Calculated properties

1. (102) GdFe2Ge2 surface [#139]: r2SCAN work function 3.69 eV